Calculated properties

[DFT-r2SCAN] amorphous phase of In-Ga-Zn-O with 2:3:1 cation stoichiometry, In atom (bonded to 6 O; 2.41 Å from the defect) at an O vacancy holding one H (charge -1; as H on metal; the missing O was bonded to 3 In and 1 Ga; nearest metals Ga at 2.0 Å, In at 2.3 Å, In at 2.3 Å, In at 2.4 Å and Ga at 2.8 Å) (remark: not checked against measurements; a learned potential made the glass; it may ionize in a larger cell; metals trap two of the electrons, and in HSE06 such forms are almost never as stable as charge +1; includes a lasting rearrangement of the glass; without the cell's charged background, about 0.2 eV higher per unit of positive charge; with the core hole its sign may differ): In 1s binding energy shift in the initial-state approximation, relative to the In mean in the pristine film = -0.10 eV, In 1s BE shift (initial state only, same atom, defective minus pristine) = -0.19 eV
[DFT-r2SCAN] amorphous phase of In-Ga-Zn-O with 5:1:6 cation stoichiometry, In atom (bonded to 6 O; 2.65 Å from the defect) at interstitial H (charge +1; as a hydroxyl; nearest metals Ga at 2.4 Å, In at 2.6 Å, Zn at 2.9 Å, In at 3.1 Å and In at 3.2 Å) (remark: not checked against measurements; a learned potential made the glass; without the cell's charged background, about 0.2 eV higher per unit of positive charge; with the core hole its sign may differ): In 1s binding energy shift in the initial-state approximation, relative to the In mean in the pristine film = -0.21 eV, In 1s BE shift (initial state only, same atom, defective minus pristine) = -0.17 eV
[DFT-r2SCAN] amorphous phase of In-Ga-Zn-O with 1:4:1 cation stoichiometry, In atom (bonded to 5 O; to 6 O without the defect; 2.72 Å from the defect) at an O vacancy holding one H (charge +1; as H on metal; the missing O was bonded to 1 In, 1 Ga and 1 Zn; nearest metals Ga at 2.1 Å, Zn at 2.1 Å, In at 2.7 Å, Ga at 2.7 Å and Zn at 3.1 Å) (remark: not checked against measurements; a learned potential made the glass; without the cell's charged background, about 0.2 eV higher per unit of positive charge; with the core hole its sign may differ): In 1s binding energy shift in the initial-state approximation, relative to the In mean in the pristine film = 0.56 eV, In 1s BE shift (initial state only, same atom, defective minus pristine) = 0.27 eV
[DFT-r2SCAN] amorphous In-Zn oxide (In:Zn = 1:1), In atom (bonded to 6 O; 2.59 Å from the defect) at interstitial H (charge +1; as a hydroxyl; nearest metals In at 2.6 Å, In at 2.6 Å, In at 2.8 Å, Zn at 2.9 Å and Zn at 3.1 Å) (remark: not checked against measurements; a learned potential made the glass; without the cell's charged background, about 0.2 eV higher per unit of positive charge; with the core hole its sign may differ): In 1s binding energy shift in the initial-state approximation, relative to the In mean in the pristine film = -0.07 eV, In 1s BE shift (initial state only, same atom, defective minus pristine) = 0.04 eV
[DFT-r2SCAN] amorphous phase of In-Ga-Zn-O with 10:1:1 cation stoichiometry, In atom (with a share of the trapped electrons; neighbours O at 2.14, 2.15 and 2.26 Å; nearest metal In at 2.85 Å; 2.05 Å from the defect) at an O vacancy (charge 0; the missing O was bonded to 3 In and 1 Zn; nearest metals In at 2.1 Å, In at 2.1 Å, Zn at 2.6 Å, In at 2.9 Å and Zn at 3.7 Å) (remark: not checked against measurements; a learned potential made the glass; with the core hole its sign may differ): In 1s binding energy shift in the initial-state approximation, relative to the In mean in the pristine film = 0.60 eV, In 1s BE shift (initial state only, same atom, defective minus pristine) = -0.05 eV
[DFT-r2SCAN] In-Zn-O in the amorphous phase (In:Zn at. ratio 2:1), In atom (bonded to 5 O; to 4 O without the defect; 3.77 Å from the defect) at an O vacancy holding one H (charge -1; as H on metal; the missing O was bonded to 3 In and 1 Zn; nearest metals In at 1.8 Å, In at 2.3 Å, Zn at 2.7 Å, In at 3.7 Å and In at 3.8 Å) (remark: not checked against measurements; a learned potential made the glass; it may ionize in a larger cell; metals trap two of the electrons, and in HSE06 such forms are almost never as stable as charge +1; without the cell's charged background, about 0.2 eV higher per unit of positive charge; with the core hole its sign may differ): In 1s binding energy shift in the initial-state approximation, relative to the In mean in the pristine film = 0.22 eV, In 1s BE shift (initial state only, same atom, defective minus pristine) = -0.04 eV
[DFT-r2SCAN] amorphous In-Ga oxide (In:Ga = 1:2), In atom (bonded to 5 O; 3.19 Å from the defect) at an O vacancy holding one H (charge -1; as H on metal; the missing O was bonded to 3 Ga; nearest metals Ga at 1.6 Å, Ga at 2.1 Å, Ga at 2.9 Å, In at 3.1 Å and In at 3.4 Å) (remark: not checked against measurements; a learned potential made the glass; metals trap two of the electrons, and in HSE06 such forms are almost never as stable as charge +1; includes a lasting rearrangement of the glass; without the cell's charged background, about 0.2 eV higher per unit of positive charge; with the core hole its sign may differ): In 1s binding energy shift in the initial-state approximation, relative to the In mean in the pristine film = 0.15 eV, In 1s BE shift (initial state only, same atom, defective minus pristine) = -0.10 eV
[DFT-r2SCAN] low-density a-InGaZnO4 model with ρ = 5.24 g·cm⁻³, In atom (bonded to 6 O; 3.64 Å from the defect) at an O vacancy with one H 3.1 Å away (charge -1; as H on metal; the missing O was bonded to 1 In, 2 Ga and 1 Zn; the metals nearest to the vacant site are Zn at 1.6 Å, In at 2.0 Å, Ga at 2.3 Å, In at 3.2 Å and Ga at 3.4 Å) (remark: not checked against measurements; a learned potential made the glass; it may ionize in a larger cell; metals trap two of the electrons, and in HSE06 such forms are almost never as stable as charge +1; without the cell's charged background, about 0.2 eV higher per unit of positive charge; with the core hole its sign may differ): In 1s binding energy shift in the initial-state approximation, relative to the In mean in the pristine film = -0.31 eV, In 1s BE shift (initial state only, same atom, defective minus pristine) = -0.36 eV